DFT results

K2TiBr6 (I4/m)
functional: DFT-PBEsol
lowest optical phonon at the zone centre (negative if imaginary): 22.95 cm⁻¹
mean electronic relative permittivity: 4.452
onset of strong absorption (10 per μm): 1.763 eV
reflectance at 589 nm: 32.08 %
refractive index at 589 nm: 2.229
extinction coefficient at 589 nm: 1.643

Hf2Pd3Ag (P4mm)
functional: SevenNet-0 (machine-learned potential)
lowest optical phonon at the zone centre (negative if imaginary): 58.65 cm⁻¹

C₇H₉N (C2/c), at p = 1.5 GPa
functional: r2SCAN+D3(BJ)
lowest optical phonon at the zone centre (negative if imaginary): 39.62 cm⁻¹

C13H10N4S5 (C2)
functional: rVV10
lowest optical phonon at the zone centre (negative if imaginary): -31.07 cm⁻¹

PbGe₃O₈ (C2/m)
functional: DFT-PBEsol
lowest optical phonon at the zone centre (negative if imaginary): 93.04 cm⁻¹

U₃Si (I4/mmm), relaxed from Fmmm
functional: DFT-r2SCAN
lowest optical phonon at the zone centre (negative if imaginary): 27.20 cm⁻¹

ZnAl2SnN4 (I-42m)
functional: optPBE-vdW
lowest optical phonon at the zone centre (negative if imaginary): 163.4 cm⁻¹

Nb₃CrAl₂B₂ (P3m1)
functional: DFT-r2SCAN
lowest optical phonon at the zone centre (negative if imaginary): 90.39 cm⁻¹